BaPt₂As (I4̄2d), external pressure of 1.5 GPa; HISS; cell volume per atom: 27.0 Å³/atom
LuAuOS (Cmme); r2SCAN; cell volume per atom: 17.1 Å³/atom
GaAlTeS₂ (Cmc2₁); MACE-MPA-0+D3(BJ) (machine-learned potential); cell volume per atom: 22.9 Å³/atom
Si4Ge3Sn (Cm); HSE06; cell volume per atom: 23.5 Å³/atom
CdPbTeO6 (P312); HSE06; cell volume per atom: 13.5 Å³/atom
GaAl₂N₃ (Imm2); PET-MAD-S 1.6 (machine-learned potential); cell volume per atom: 10.8 Å³/atom
Zr₂InS₄ (P2/m); HSE06; cell volume per atom: 25.7 Å³/atom
C2SiGe3 (Cm); r2SCAN; cell volume per atom: 14.6 Å³/atom
Pt2AuCu2 (C2/m); r2SCAN; cell volume per atom: 14.4 Å³/atom
ZnGeO₃ (Amm2), under uniaxial strain of +1.6% in the [010] direction; r2SCAN+D3(BJ)-ATM; cell volume per atom: 14.1 Å³/atom
SrCaRu₂P₂ (Imma); PBEsol; cell volume per atom: 21.9 Å³/atom
Ga₅PAs₃Sb (R3m), under uniaxial strain of +2.25% in the [112̄0] direction; N12; cell volume per atom: 23.4 Å³/atom
GaAlS₂Se (Cm), under uniaxial strain of -1.2% in the [010] direction; PET-OMAD-S (machine-learned potential); cell volume per atom: 22.3 Å³/atom
Cu₃Au₂Sn (C2/m); LDA (remark: doubtful: it relaxed to a cell whose proportions differ from the given one's by over 8%); cell volume per atom: 14.8 Å³/atom
CuTlTe2 (I-42d), -0.5% biaxial strain in the (001) plane; PBEsol; cell volume per atom: 30.5 Å³/atom
Cs₂BiOF₅ (I4mm); SevenNet-0 (machine-learned potential); cell volume per atom: 24.3 Å³/atom
BiSeO (I4/mmm), under uniaxial strain of +2% in the [001] direction; PBEsol; cell volume per atom: 20.5 Å³/atom
In₂AsN (P4/mmm), external pressure of 2 GPa; PET-OMat-S (machine-learned potential); cell volume per atom: 18.5 Å³/atom
Ti₄AlAsN₂ (P6̄m2); r2SCAN; cell volume per atom: 13.0 Å³/atom
Hf₂ZrC (C2/m); HSE06; cell volume per atom: 18.6 Å³/atom
FeCo₃Sn₈ (P422); BEEF-vdW; cell volume per atom: 18.8 Å³/atom
Ti₆Ga₂BC (Fm3̄m); SCAN+rVV10; cell volume per atom: 14.6 Å³/atom
RhGeO₄ (Cmmm), under uniaxial strain of +2% in the [010] direction; MACE-MPA-0 (machine-learned potential); cell volume per atom: 10.6 Å³/atom
Ga₂InNAs₂ (Cm); HSE06; cell volume per atom: 19.9 Å³/atom